- CdP4 in P21/c, O on P's site, site 4e at 0.26 0.21 0.75: HSE (+1/-1) defect level above the top of the valence band 0.34 eV, (+1/-1) defect level below the bottom of the conduction band 0.69 eV
- alpha-SnS in Pnma, S on Sn's site: DD-RSH-CAM (+2/0) defect level above the top of the valence band 0.00 eV, (+2/0) defect level below the bottom of the conduction band 1.08 eV, (0/-2) defect level above the top of the valence band 0.54 eV, (0/-2) defect level below the bottom of the conduction band 0.54 eV
- CuYCaTeSe2 in Cmcm, N atom occupying a Te lattice site: DD-RSH-CAM (0/-1) defect level above the top of the valence band 0.32 eV, (0/-1) defect level below the bottom of the conduction band 1.42 eV
- SnAg2TeS2 in Imm2, N atom occupying a S lattice site: HSE (0/-1) defect level above the top of the valence band 0.35 eV, (0/-1) defect level below the bottom of the conduction band 0.59 eV
- barium indium tantalate in Fm-3m, W atom occupying a Ta lattice site: r²SCAN with HSE06 band edges (remark: further charges may be stable) (+1/0) defect level above the top of the valence band 4.12 eV, (+1/0) defect level below the bottom of the conduction band 1.76 eV, (0/-1) defect level above the top of the valence band 4.60 eV, (0/-1) defect level below the bottom of the conduction band 1.28 eV
- LaPdSbO6 in P312, W on Sb's site: r²SCAN with HSE06 band edges (+1/0) defect level above the top of the valence band 2.55 eV, (+1/0) defect level below the bottom of the conduction band 1.00 eV
- half-Heusler SnAuSc, Au-on-Sc antisite defect: HSE (0/-1) defect level above the top of the valence band 0.03 eV, (0/-1) defect level below the bottom of the conduction band 0.28 eV, (-1/-2) defect level above the top of the valence band 0.11 eV, (-1/-2) defect level below the bottom of the conduction band 0.20 eV
- gallium orthoniobate in C2/m, O self-interstitial: r²SCAN with HSE06 band edges (+2/+1) defect level above the top of the valence band 0.81 eV
- Cu2CdSiSe3S in Cm, N on Se's site, site 4b at 0.13 0.22 0.75: HSE (remark: further charges may be stable) (0/-1) defect level above the top of the valence band 0.33 eV, (0/-1) defect level below the bottom of the conduction band 1.35 eV
- Ag6W3O8(TeO3)4 in C2/c, interstitial W: r²SCAN with HSE06 band edges (+1/0) defect level above the top of the valence band 2.26 eV, (+1/0) defect level below the bottom of the conduction band 1.63 eV
- IrBiS in P213, interstitial H: HSE (remark: further charges may be stable) (+1/-1) defect level above the top of the valence band 1.24 eV, (+1/-1) defect level below the bottom of the conduction band 0.16 eV
- amorphous Al40O60, Cr atom occupying an Al site, arithmetic mean over sites: HSE (remark: this method failed its lab check; a learned potential made the glass; often metastable) (+3/+2) defect level above the top of the valence band 0.00 eV, (+3/+2) defect level below the bottom of the conduction band 5.47 eV
- IGZO in R3m, Bi atom occupying a Ga lattice site: r²SCAN with HSE06 band edges (remark: further charges may be stable) (+2/+1) defect level above the top of the valence band 1.14 eV, (+2/+1) defect level below the bottom of the conduction band 1.87 eV
- copper sesquioxide in Fdd2, Cu self-interstitial: r²SCAN with HSE06 band edges (remark: further charges may be stable) (+3/+2) defect level above the top of the valence band 0.59 eV
- La4SiO8 in Pnma, Si self-interstitial: r²SCAN with HSE06 band edges (remark: further charges may be stable) (+2/0) defect level above the top of the valence band 3.91 eV, (+2/0) defect level below the bottom of the conduction band 1.79 eV
- Sb2TeSe2 in R3m, Sb self-interstitial: HSE (+3/+1) defect level above the top of the valence band 0.53 eV, (+3/+1) defect level below the bottom of the conduction band 0.11 eV